bare Cu(111), reaction Hf(OtBu)4 → C16H35HfO4* + H* (by C-H scission; Hf(OtBu)4 = tetrakis(tert-butoxo)hafnium) at a full inhibitor layer of pyridine (bound by pyridine → C5H4N* + ½ H2; 4.7 per nm²), 1.48 nm² cell by r2SCAN+rVV10 (remark: not checked against measurements; a higher saddle may lie on the way; the inhibitors move aside, over an unknown barrier) -> transition-state energy (relative to the separated reactants) 2.41 eV, activation barrier (from the adsorbed state) 3.29 eV, shift of the transition-state energy by the inhibitor (inhibited less uninhibited surface, each at its best site) 2.75 eV
gas-phase electron-impact dissociative ionization RhH2F + e⁻ → H⁺ + RhHF + 2e⁻ by r2SCAN-D4//ωB97X-D3(BJ) (remark: not checked against measurements; a species has a lower, rearranged form) -> thermochemical threshold energy at 0 K 16.46 eV
BH2OC(CH3)(CHC(CH3)(O))(ads) → BHOC(CH3)(CHC(CH3)(O))(ads) + H(ads) on Ru(10-15) by rev-vdW-DF2 -> B-H distance in the transition state (breaking bond) 1.91 Å, magnitude of the transition state's imaginary frequency (rigid slab) 405 cm-1, net Bader charge on the adsorbate in the transition state -0.84 e, zero-point correction to the forward barrier -0.07 eV
amorphous Al2O3 with 7.2 OH per nm², reaction O-H* + CoCp(CO)2 → O-Co(CO)2* + CpH (CoCp(CO)2 = dicarbonyl(cyclopentadienyl)cobalt), 1.11 nm² cell by rev-vdW-DF2//r2SCAN+rVV10 (remark: r2SCAN+rVV10 missed its lab check on barriers; one patch of a glass that a learned potential made; the slab has a lower form) -> transition-state energy (relative to the separated reactants) 0.70 eV
OH-terminated amorphous SiO2 (4.1 OH nm⁻²), reaction [C2H3O2]* + Mo(NMe2)4 → NMe2* + [C2H3O2]Mo(NMe2)3 (Mo(NMe2)4 = tetrakis(dimethylamido)molybdenum) at a full inhibitor layer of acetic acid (bound by AcOH + OH* → C2H3O2* + H2O; 3.4 per nm²), less one molecule per cell,, 1.45 nm² cell by optB88-vdW//r2SCAN+rVV10 (remark: not checked against measurements; from a constrained structure, not a true saddle; one patch of a glass that a learned potential made; the slab has a lower form) -> transition-state energy (relative to the separated reactants) -0.24 eV, activation barrier (from the adsorbed state) 0.74 eV
wurtzite GaN, F_N-Mg_Ga associate, charge +1, atom: F with 1 Mg at 2.05 Å and 3 Ga at 2.19 to 2.28 Å, part of the defect by PBEsol ΔSCF on r2SCAN geometries (remark: such values missed their lab check, which had only other elements) -> core-level F 1s binding-energy shift (relative to F on N's site at charge +2) -0.12 eV
free-standing wz-ZnO(0001) (bulk space group P6_3mc, thickness of 2 cation layers), 2×2 cell, with 2 × (OH⁻ added on the positive face and H⁺ added on the negative face) per 36 Å² cell by HSE06 on r2SCAN+rVV10 geometries (remark: not checked against measurements; sensitive to the arrangement of H) -> vacuum level at the polarization's positive face minus that at its negative face -1.08 eV
amorphous InGaZnO_x (In/Ga/Zn molar ratio 3/1/1), O atom (neighbours Ga at 1.84 Å (which has 3 O), In at 2.13 Å (5 O), In at 2.41 Å (6 O); 3.22 Å from the defect) at an O vacancy (charge +1; the missing O was bonded to 2 In, 1 Ga and 1 Zn; nearest metals Ga at 1.9 Å, In at 2.4 Å, In at 2.5 Å, Zn at 2.5 Å and In at 3.6 Å) by HSE06 on r2SCAN geometries (remark: not checked against measurements; a learned potential made the glass; it may ionize in a larger cell; this form is never the stable one in HSE06) -> isotropic ¹⁷O hyperfine coupling -65.7 MHz, principal ¹⁷O hyperfine value (smallest in size) -60.5 MHz, principal ¹⁷O hyperfine value (middle in size) -60.7 MHz, principal ¹⁷O hyperfine value (largest in size) -75.9 MHz
amorphous InGaZnO4 (a-InGaZnO4), O atom (bonded to 3 In; 3.17 Å from the defect) at an O vacancy (charge +2; the missing O was bonded to 3 In and 1 Zn; nearest metals In at 2.1 Å, Zn at 2.2 Å, In at 2.4 Å, In at 2.9 Å and Ga at 3.0 Å) by HSE06 on r2SCAN geometries (remark: such values missed their lab check; a learned potential made the glass) -> quadrupole coupling C_Q of ¹⁷O 6.05 MHz
HfO2 (Pca21), C on O's site, charge +3, spin 1/2, on the O site with 4 Hf at a mean 2.18 Å, about C1 symmetry, nucleus: O with 1 C at 1.39 Å and 3 Hf at 2.15 to 2.44 Å, 1.39 Å from the atom with the most spin by HSE (remark: the electron may be partly the host's own) -> net p spin on the atom (in its PAW sphere) 0.062 electrons
orthorhombic Ba (Cmcm), r2SCAN structure, axes a < c < b by LAK + Boltzmann transport with a constant relaxation time (remark: the same calculation in r2SCAN missed its lab check on Hall coefficients for a constant mean free path; the structure isn't fully relaxed; the lattice has imaginary phonons at 295 K in one or more functionals) -> ordinary weak-field Hall coefficient at 295 K (negative if electron-like) (field along a) 4.46 ×10⁻¹⁰ m³/C, ordinary weak-field Hall coefficient at 295 K (negative if electron-like) (field along b) 4.87 ×10⁻¹⁰ m³/C, ordinary weak-field Hall coefficient at 295 K (negative if electron-like) (field along c) 26.2 ×10⁻¹⁰ m³/C, ordinary weak-field Hall coefficient at 295 K (negative if electron-like) (averaged over directions) 11.8 ×10⁻¹⁰ m³/C
tetragonal CuAl2 (I4/mcm), free-standing (101) slab, 1.87 nm thick,, 30 atomic layers, both faces Al-terminated and cut 0.34 Å above the next Cu layer, 300 K, current along [1-1-1] by r²SCAN (remark: not checked against measurements) -> ballistic conductance per width 14.5 G₀/nm, ballistic conductance per cross-sectional area 0.602 ×10¹⁵ S/m², ratio to the bulk's ballistic conductance per area 0.630, ratio to the bulk's conductivity (at the same constant relaxation time) 0.390
F/Ge(100)-(2×1) with F-Ge-Ge-F dimers, etch step (*Ge)2(*GeF)GeF + HF(g) → (*Ge)2GeF2 + *GeHF (HF breaking the Ge-Ge dimer bond), 1.28 nm² cell by HSE06-D3(BJ)//r2SCAN+rVV10 (remark: r2SCAN+rVV10 missed its lab check on barriers) -> activation barrier (from the adsorbed state) 1.29 eV, transition-state energy (relative to the separated reactants) 0.94 eV, reverse barrier 1.63 eV
monoclinic (P21/c) ZrO2 with Gd on 6.25% of the cation sites and compensating vacancies on 1.56% of the O sites, clamped to the polar phase's (111) plane at +2% biaxial strain, in its own lowest orientation, one quasi-random Zr30Gd2O63 cell by r2SCAN+rVV10 -> volume per cation site 34.46 Å³, mean in-plane stress (positive if tensile) -2.0 GPa
(2×1)-reconstructed Si(100) carrying one Cl on every dimer atom, etch step (*Si)2(*SiCl)GeCl + HCl(g) → (*Si)2GeCl2 + *SiHCl (HCl breaking the Ge-Si dimer bond; Ge in place of the reacting Si atom), 1.18 nm² cell by rev-vdW-DF2//r2SCAN+rVV10 (remark: r2SCAN+rVV10 missed its lab check on barriers; a lower path may exist) -> activation barrier (from the adsorbed state) 1.83 eV, transition-state energy (relative to the separated reactants) 1.66 eV, reverse barrier 1.34 eV
intermediate complex in the ligand exchange MoO2Br2 + BH3 → MoH(O)2Br + BH2Br in the gas phase, singlet, with both the old and the new bonds by ωB97X-D3(BJ) -> B-Br distance (bond that the reaction forms) 2.10 Å, B-Br Mayer bond order (bond that the reaction forms) 0.79